First-principles data

| Crystal | Symmetry | Method | r2SCAN-BTE κl ∥ a at 300 K [W/mK] | Lattice thermal cond. κ_latt ∥ b (T = 300 K, r2SCAN, Boltzmann eq.) [W/mK] | Lattice thermal conductivity along the c axis at 300 K (BTE, r2SCAN) [W/mK] | Phonon mean-free-path at a normalised accumulated thermal conductivity of 0.5 at 300 K (Peierls–Boltzmann equation, r²SCAN) [nm] | Direction-averaged phonon thermal conductivity of the isotopically pure crystal at 300 K from the Boltzmann transport equation with r2SCAN [W/mK] | Relative weight of four-phonon processes in the scattering of heat-conducting phonons at 300 K (r2SCAN Boltzmann transport) [%] |
|---|---|---|---|---|---|---|---|---|
| FeP4 | C2221 | DFT-r2SCAN | 40.28 | 34.89 | 31.31 | 67.0 | 35.77 | 3.7 |
| Ga3SiCN3 | Pm | DFT-r2SCAN | 121.89 | 152.93 | 125.49 | 809.2 | 143.00 | 3.0 |